Calculated properties

| compound | system | method | d(N–N) at the defect [angstrom] | total spin moment m_spin [μ_B] |
|---|---|---|---|---|
| MgO | defect pair of a substitutional N impurity at the O site and a substitutional N impurity at the O site (NO–NO), charge +2, D2h symmetry | DFT (r2SCAN) | 1.308 | 2 |